crystal & symmetry & case & method & remark & result \\
\hline
Si(100)-(2×1), with one OH and one H on each dimer, and every OH on the same side of the row & - & C atom (in C11H24N3Zr; bonded to 3 H and N; C-N 1.47 Å; one of 4 alike) of reacted ZrCp(NMe2)3 (turned into C11H24N3Zr (with H from the slab, on O)), coverage 0.85 per nm² & PBEsol ΔSCF on r2SCAN+rVV10 geometries & not checked against measurements; other products may be lower & core-level C 1s binding-energy shift (relative to C bonded to 3 H and N in gaseous ZrCp(NMe2)3) -0.49 eV \\
bare Rh(111) & - & C atom (bonded to 3 H and C; one of 2 alike) of intact adsorbed Ru(EtCp)2, coverage 1.01 per nm² & PBEsol ΔSCF on r2SCAN+rVV10 geometries & not checked against measurements; partly dissociated, with a bond stretched by over 18% & core-level C 1s binding-energy shift (relative to C bonded to 3 H and C in gaseous Ru(EtCp)2, after adding the adsorbate-free surface's work function) -0.76 eV \\
hydroxylated α-cristobalite SiO2(101) (single silanols, 4.9 OH/nm²) & - & C atom (in C12H34N4Zr; bonded to 3 H and N; C-N 1.46 Å; one of 3 alike) of reacted Zr(NEtMe)4 (turned into C12H34N4Zr (with H2 from the slab, on O)), surface coverage 0.61 nm⁻² & r2SCAN ΔSCF on r2SCAN+rVV10 geometries & not checked against measurements; other products may be lower & core-level C 1s binding-energy shift (relative to C bonded to 3 H and N in gaseous Zr(NEtMe)4) 0.35 eV; initial-state part of the C 1s shift (relative to C bonded to 3 H and N in gaseous Zr(NEtMe)4) 0.99 eV; final-state (screening) part of the C 1s shift (relative to C bonded to 3 H and N in gaseous Zr(NEtMe)4) -0.64 eV \\
bare CoSi2(111), ending in a Si-Co-Si trilayer & - & C atom (in C4H10AlO; bonded to H, O and 2 C) of reacted AlMe2(OiPr) (split into C4H10AlO (on Co and Si) and CH3 (on Si)), coverage 0.91 per nm² & r2SCAN ΔSCF on r2SCAN+rVV10 geometries & not checked against measurements; other products may be lower & core-level C 1s binding-energy shift (relative to C bonded to H, O and 2 C in gaseous AlMe2(OiPr), after adding the adsorbate-free surface's work function) -0.15 eV; initial-state part of the C 1s shift (relative to C bonded to H, O and 2 C in gaseous AlMe2(OiPr), after adding the adsorbate-free surface's work function) 1.96 eV; final-state (screening) part of the C 1s shift (relative to C bonded to H, O and 2 C in gaseous AlMe2(OiPr), after adding the adsorbate-free surface's work function) -2.11 eV \\
hydroxylated monoclinic HfO2 (-111) facet with 2.3 terminal OH and 2.3 μ-OH groups per nm² & - & C atom (bonded to H and 2 C) of intact adsorbed acetylacetone (enol), surface coverage 0.76 nm⁻² & PBEsol ΔSCF on r2SCAN+rVV10 geometries & not checked against measurements; at best metastable, as a reacted form is lower; a bond of the surface opens & core-level C 1s binding-energy shift (relative to C bonded to H and 2 C in gaseous Hacac) -1.29 eV \\
Ru(0001), with a quarter layer of O in hcp hollows (2×2) & - & C atom (in C7H9; bonded to 2 H and 2 C) of the adsorbed product of the step Ru(EtCp)2 → Ru(EtCp)* + EtCp*, coverage 0.99 per nm² & r2SCAN ΔSCF on r2SCAN+rVV10 geometries & not checked against measurements; the product may have lower forms & core-level C 1s binding-energy shift (relative to C bonded to 2 H and 2 C in gaseous Ru(EtCp)2, after adding the adsorbate-free surface's work function) -0.35 eV; initial-state part of the C 1s shift (relative to C bonded to 2 H and 2 C in gaseous Ru(EtCp)2, after adding the adsorbate-free surface's work function) 1.78 eV; final-state (screening) part of the C 1s shift (relative to C bonded to 2 H and 2 C in gaseous Ru(EtCp)2, after adding the adsorbate-free surface's work function) -2.13 eV \\
bare (110) face of NiAl & - & C atom (bonded to 3 H and C; one of 3 alike) of intact adsorbed AlEt3, surface coverage 1.08 nm⁻² & PBEsol ΔSCF on r2SCAN+rVV10 geometries & not checked against measurements; the hole is probably overscreened in this small cell; a charge-transfer final state, so the main line may lie higher & core-level C 1s binding-energy shift (relative to C bonded to 3 H and C in gaseous AlEt3, after adding the adsorbate-free surface's work function) -1.06 eV \\
bare (100) face of TiN & - & C atom (bonded to 3 H and S) of intact adsorbed MeSH, surface coverage 0.86 nm⁻² & r2SCAN ΔSCF on r2SCAN+rVV10 geometries & not checked against measurements & core-level C 1s binding-energy shift (relative to C bonded to 3 H and S in gaseous MeSH, after adding the adsorbate-free surface's work function) -2.47 eV; initial-state part of the C 1s shift (relative to C bonded to 3 H and S in gaseous MeSH, after adding the adsorbate-free surface's work function) 0.49 eV; final-state (screening) part of the C 1s shift (relative to C bonded to 3 H and S in gaseous MeSH, after adding the adsorbate-free surface's work function) -2.96 eV \\
nitrided SiO2 on the (0001) and (000-1) faces of 4H-SiC & - & C atom (bonded to 4 Si at 1.82 to 2.01 Å; 1.8 Å from the defect's centre; 1.2 Å into the 4H-SiC from the interface at the Si face (0001) of 4H-SiC) at a Si dangling bond (backed by three C) (charge +1; 1.1 Å into the 4H-SiC from the interface at the Si face (0001) of 4H-SiC) in a stack & r2SCAN ΔSCF on HSE06 geometries & atoms' shifts narrowly missed their lab check; one small model of the interface & core-level C 1s binding-energy shift (relative to the mean line inside the 4H-SiC without the defect) 1.23 eV \\
amorphous Si3N4 (NH2: 4.3 nm⁻², NH: 4.3 nm⁻²) & - & C atom (in C9H10O2Ru; bonded to O and Ru, and to N of the surface) of reacted RuCpEt(CO)2 (inserted into a surface Si-N bond), surface coverage 0.86 nm⁻² & r2SCAN ΔSCF on r2SCAN+rVV10 geometries & not checked against measurements; one small patch, and a learned potential made the glass; the surface is metastable, as it has a lower form; other products may be lower & core-level C 1s binding-energy shift (relative to C bonded to O and Ru in gaseous RuCpEt(CO)2) -2.26 eV; initial-state part of the C 1s shift (relative to C bonded to O and Ru in gaseous RuCpEt(CO)2) -0.72 eV; final-state (screening) part of the C 1s shift (relative to C bonded to O and Ru in gaseous RuCpEt(CO)2) -1.54 eV \\
Al2O3 (amorphous, 7.2 surface OH per nm²) & - & C atom (bonded to 3 H and C) of intact adsorbed acetic acid, surface coverage 0.90 nm⁻² & r2SCAN ΔSCF on r2SCAN+rVV10 geometries & not checked against measurements; one small patch, and a learned potential made the glass; the surface is metastable, as it has a lower form & core-level C 1s binding-energy shift (relative to C bonded to 3 H and C in gaseous AcOH) -0.36 eV; initial-state part of the C 1s shift (relative to C bonded to 3 H and C in gaseous AcOH) 0.48 eV; final-state (screening) part of the C 1s shift (relative to C bonded to 3 H and C in gaseous AcOH) -0.84 eV \\
bare Cu(111) & - & C atom (bonded to 3 H and Al; one of 2 alike) of intact adsorbed AlMe2F, coverage 1.14 per nm² & r2SCAN ΔSCF on r2SCAN+rVV10 geometries & not checked against measurements & core-level C 1s binding-energy shift (relative to C bonded to 3 H and Al in gaseous AlMe2F, after adding the adsorbate-free surface's work function) -2.31 eV; initial-state part of the C 1s shift (relative to C bonded to 3 H and Al in gaseous AlMe2F, after adding the adsorbate-free surface's work function) 0.09 eV; final-state (screening) part of the C 1s shift (relative to C bonded to 3 H and Al in gaseous AlMe2F, after adding the adsorbate-free surface's work function) -2.40 eV \\
bare Mo(110) surface & - & C atom (in C11H13Hf; bonded to H, 2 C and Hf; one of 9 alike) of reacted HfCp2Me2 (split into C11H13Hf (on Mo) and CH3 (on Mo)), surface coverage 0.89 nm⁻² & r2SCAN ΔSCF on r2SCAN+rVV10 geometries & not checked against measurements; other products may be lower & core-level C 1s binding-energy shift (relative to C bonded to H, 2 C and Hf in gaseous HfCp2Me2, after adding the adsorbate-free surface's work function) -0.65 eV; initial-state part of the C 1s shift (relative to C bonded to H, 2 C and Hf in gaseous HfCp2Me2, after adding the adsorbate-free surface's work function) 1.56 eV; final-state (screening) part of the C 1s shift (relative to C bonded to H, 2 C and Hf in gaseous HfCp2Me2, after adding the adsorbate-free surface's work function) -2.21 eV \\
hydroxylated wurtzite ZnO(0001) with a bridging OH density of 5.6 × 10¹⁴ cm⁻² & - & C atom (in C4H10Ga; bonded to 3 H and C; one of 2 alike) of the adsorbed product of the step O-H* + GaEt3 → O-GaEt2* + C2H6, surface coverage 0.92 nm⁻² & r2SCAN ΔSCF on r2SCAN+rVV10 geometries & not checked against measurements; the slab has an unscreened polarization field; the product may have lower forms & core-level C 1s binding-energy shift (relative to C bonded to 3 H and C in gaseous GaEt3) -2.27 eV; initial-state part of the C 1s shift (relative to C bonded to 3 H and C in gaseous GaEt3) -0.98 eV; final-state (screening) part of the C 1s shift (relative to C bonded to 3 H and C in gaseous GaEt3) -1.29 eV \\
bare (10-10) face of AlN & - & C atom (in CH3In; bonded to 3 H and In) of reacted InMe3 (split into CH3In (on N) and 2 × CH3 (on Al)), surface coverage 1.08 nm⁻² & PBEsol ΔSCF on r2SCAN+rVV10 geometries & not checked against measurements; other products may be lower & core-level C 1s binding-energy shift (relative to C bonded to 3 H and In in gaseous InMe3) 0.10 eV \\
bare (110) face of RuAl & - & C atom (bonded to 3 H and C) of intact adsorbed EtSH, surface coverage 1.00 nm⁻² & PBEsol ΔSCF on r2SCAN+rVV10 geometries & not checked against measurements; at best metastable, as a reacted form is lower; the hole is probably overscreened in this small cell & core-level C 1s binding-energy shift (relative to C bonded to 3 H and C in gaseous EtSH, after adding the adsorbate-free surface's work function) -0.81 eV \\
Ir(111)-(2×2)-O (θ = 1/4, fcc sites) & - & C atom (in C6H14NSi; bonded to 3 H and C; one of 4 alike) of reacted SiH3(NiPr2) (split into C6H14NSi (on Ir and O), 2 × H (on Ir) and OH (with O from the slab, with no bond to the surface)), surface coverage 0.98 nm⁻² & PBEsol ΔSCF on r2SCAN+rVV10 geometries & not checked against measurements; other products may be lower & core-level C 1s binding-energy shift (relative to C bonded to 3 H and C in gaseous SiH3(NiPr2), after adding the adsorbate-free surface's work function) -0.88 eV \\
bare Al(111) surface & - & C atom (bonded to H and 2 C; one of 3 alike) of intact adsorbed pyridine, surface coverage 0.91 nm⁻² & RPBE ΔSCF on r2SCAN+rVV10 geometries & not checked against measurements; a charge-transfer final state, so the main line may lie higher & core-level C 1s binding-energy shift (relative to C bonded to H and 2 C in gaseous pyridine, 1.39 and 1.39 Å from its heavy neighbours, after adding the adsorbate-free surface's work function) -1.67 eV \\
bare (110) face of GaAs & - & C atom (in C2H5Zn; bonded to 2 H, C and Zn) of reacted ZnEt2 (split into C2H5Zn (on As) and C2H5 (on Ga)), surface coverage 0.74 nm⁻² & PBEsol ΔSCF on r2SCAN+rVV10 geometries & not checked against measurements; other products may be lower & core-level C 1s binding-energy shift (relative to C bonded to 2 H, C and Zn in gaseous ZnEt2) -0.91 eV \\
HZO & Pc & C(O)-C(O) pair, polar orthorhombic phase, Hf and Zr in alternate (001) planes, charge +2, on the O site with 2 Hf at 2.04 to 2.13 Å and 1 Zr at 2.17 Å and the O site with 2 Hf at 2.04 to 2.14 Å and 1 Zr at 2.17 Å, atom: C with 1 C at 1.25 Å, 2 Hf at 2.29 to 2.45 Å and 1 Zr at 2.42 Å, part of the defect & PBEsol ΔSCF on r2SCAN geometries & such values missed their lab check & core-level C 1s binding-energy shift (relative to C on O's site at charge -2) 3.82 eV \\
4H-SiC & P63mc & P on Si's site, 4H polytype, charge +1, on the Si site with 4 C at 1.88 to 1.89 Å, atom: C with 1 P at 1.82 Å and 3 Si at 1.92 to 1.93 Å, 1.8 Å from the defect & PBEsol ΔSCF on r2SCAN geometries & such values missed their lab check & core-level C 1s binding-energy shift (relative to the same site in the perfect crystal) 1.09 eV; core-level C 1s binding-energy shift (relative to the mean over C's sites in the perfect crystal) 1.06 eV \\
bare C54-TiSi2(001) & - & C atom (bonded to 3 H and C; one of 4 alike) of intact adsorbed SiH2(NEt2)2, coverage 0.64 per nm² & PBEsol ΔSCF on r2SCAN+rVV10 geometries & not checked against measurements; the thin slab distorts; the surface is metastable, as it has a lower form; partly dissociated, with a bond stretched by over 18% & core-level C 1s binding-energy shift (relative to C bonded to 3 H and C in gaseous SiH2(NEt2)2, after adding the adsorbate-free surface's work function) -1.40 eV \\
bare Co(0001) surface & - & C atom (in C4H10Ga; bonded to 2 H, C and Ga; one of 2 alike) of reacted GaEt3 (split into C4H10Ga (on Co) and C2H5 (on Co)), surface coverage 1.19 nm⁻² & RPBE ΔSCF on r2SCAN+rVV10 geometries & not checked against measurements; other products may be lower & core-level C 1s binding-energy shift (relative to C bonded to 2 H, C and Ga in gaseous GaEt3, after adding the adsorbate-free surface's work function) -1.41 eV \\
bare NiSi (010) substrate (Pnma axes, b < a, c) & - & C atom (bonded to H, N and C) of intact adsorbed pyridine, surface coverage 0.89 nm⁻² & r2SCAN ΔSCF on r2SCAN+rVV10 geometries & not checked against measurements; the thin slab distorts; the surface is metastable, as it has a lower form & core-level C 1s binding-energy shift (relative to C bonded to H, N and C in gaseous pyridine, after adding the adsorbate-free surface's work function) -1.55 eV; initial-state part of the C 1s shift (relative to C bonded to H, N and C in gaseous pyridine, after adding the adsorbate-free surface's work function) 1.90 eV; final-state (screening) part of the C 1s shift (relative to C bonded to H, N and C in gaseous pyridine, after adding the adsorbate-free surface's work function) -3.45 eV \\
amorphous InGaZnO4 with 6.9 OH per nm² & - & C atom (in C2H5; bonded to 3 H and C) of reacted AlEt3 (split into C4H10Al (on O) and C2H5 (on Ga)), coverage 0.86 per nm² & HSE06 ΔSCF on r2SCAN+rVV10 geometries & not checked against measurements; one small patch, and a learned potential made the glass; the surface is metastable, as it has a lower form; other products may be lower & core-level C 1s binding-energy shift (relative to C bonded to 3 H and C in gaseous AlEt3) -0.62 eV \\
bare W(110) surface & - & C atom (in C3H7Si; bonded to 3 H and C) of reacted Si(nPr)Cl3 (split into C3H7Si (on W) and 3 × Cl (on W)), surface coverage 0.88 nm⁻² & RPBE ΔSCF on r2SCAN+rVV10 geometries & not checked against measurements; other products may be lower; a charge-transfer final state, so the main line may lie higher & core-level C 1s binding-energy shift (relative to C bonded to 3 H and C in gaseous Si(nPr)Cl3, after adding the adsorbate-free surface's work function) -1.47 eV \\